Calculated properties

formula	case	functional	quadrupole coupling eQVzz/h of ⁶⁹Ga [MHz]	net spin on the atom (in its Voronoi cell) [electrons]
GaN	B_Ga–Zn_Ga, charge 0, spin 1/2, about C1 symmetry, nucleus: Ga with 4 N at 1.92 to 1.94 Å, 1.94 Å from the atom with the most spin	PBEsol on HSE06 geometries	8.65	0.001